Computed values

Sn5SiGe6 in #157
functional: PW91
atomic volume: 29 Å³/atom